1. NaBiF2Br2 [P4mm], +2% biaxial strain in the (001) plane, other dimensions held: hybrid DFT (HSE06) computed lowest direct bandgap 2.539 eV
2. trigonal BiLuO3 (bismuth lutetium oxide) [P3m1, trigonal]: hybrid DFT (HSE06) computed E_g 3.0 eV